According to r2SCAN+rVV10, triclinic AlCuCOCl4 [P-1] has an electron effective mass m* of 18.00 mₑ. According to r²SCAN, tetragonal FeBON [P4/nmm] has a maximum sphere-projected spin moment of 1.96 μ_B. At the r²SCAN level, tetragonal ZnPtHf2 [P4/mmm] shows a calculated bandgap of 0.0 eV. At the r²SCAN level, tetragonal InPt6Sb [P4/mmm] shows a resistivity × MFP, worst axis of 29.5 ×10⁻¹⁶ Ω m². According to r²SCAN, orthorhombic ZnIrNiSc [Pmmm] has a K_0 of 168 GPa. At the r2SCAN with spin–orbit coupling level, trigonal Cu2CeP2 [P-3m1] shows a valence-band spin-splitting energy of 0.00 meV, a valence-band spin-splitting strength α_v of 0.00 eV Å, a conduction-electron spin splitting of 0.00 meV and a conduction-band spin-splitting constant α of 0.00 eV Å. According to r²SCAN, TmTcF7 [P21] has a formation energy of -3.4 eV atom⁻¹. At the r2SCAN with spin–orbit coupling level, monoclinic CdCuNaSe2 [P2/c] shows a valence-band spin-splitting energy of 0.00 meV, a valence-band spin-splitting strength α_v of 0.00 eV Å, a conduction-electron spin splitting of 0.00 meV and a conduction-band spin-splitting constant α of 0.00 eV Å. According to r2SCAN+rVV10, C24H12 [P21/c] has a m_e* (DOS) of 4.6 mₑ, a conduction-band effective DOS at 300 K of 2.5e+20 per cm³, a splitting between the lowest and second-lowest conduction bands of 0.00 eV, an effective mass of holes of 4.3 mₑ, a density-of-states mass m_d* for holes of 7.2 mₑ and a valence-band effective DOS at 300 K of 4.9e+20 per cm³. At the r²SCAN level, tetragonal NbTiZrHf [P4mm] shows an average Bader charge of Hf of -0.03 e, an average Bader charge of Zr of 0.61 e, an average Bader charge of Ti of 0.57 e and an average Bader charge of Nb of -1.14 e. According to r2SCAN+U+rVV10, C6H18N2O10Te2V2 [P21/c] has a calculated bandgap of 3.3 eV. At the r²SCAN level, tetragonal PtCo2W [I-4m2] shows an average Bader volume of W of 13.5 Å^3, an average Bader volume of Co of 10.7 Å^3 and an average Bader volume of Pt of 17.3 Å^3. According to HSE06, monoclinic C6H20N3O8P [P2_1] has a calculated bandgap of 6.1 eV. At the r2SCAN shifted to the HSE06 gap level, orthorhombic CuNaKCl3 [Cmcm] shows an index of refraction along a at a wavelength of 589 nm of 1.70, a b-axis refractive index at 589 nm of 1.68 and a RI at 589 nm (along c) of 1.69. At the r²SCAN level, orthorhombic AgCuPd [Cmcm] shows a reflectivity at 450 nm of 55 %, a reflectivity at 550 nm of 56 %, a reflectivity at 633 nm of 60 % and a reflectivity at 650 nm of 61 %. According to r²SCAN, cubic ZnNb3 [Pm-3n] (remark: metallic, and in good metals electrons carry most of the heat) has a K/G of 3.04, a longitudinal sound velocity of 5.37 km s⁻¹, a transverse acoustic velocity of 2.57 km s⁻¹, an average speed of sound of 2.89 km s⁻¹, a Debye temperature (Θ_D) of 334 K and a theoretical minimum κ_L of 0.88 W/mK.